Simulation summary

At the r2SCAN+rVV10 level, MgBe2Se3 [Cc] shows a density of 3.92 g/cm³, an energy above competing phases of 58 meV/atom and a cohesive energy of 4.01 eV/atom.